r²SCAN predicts that cubic LiZr3Pd2N in Fd-3m has a bulk modulus of 147 GPa.
a learned potential predicts that breithauptite (NiSb) has a lowest two-atom swap energy from a machine-learned potential (MLIP-relaxed cells, no DFT relaxation) of 4.60 eV and a machine-learned potential energy difference, lowest competing ordering minus the given structure, in cells relaxed by that potential and not by DFT (smallest cells, or any size if clearly below that structure) of 687 meV/atom.